K3InV2O8 (P-3m1) by r2SCAN → computed E_g (direct) 3.89 eV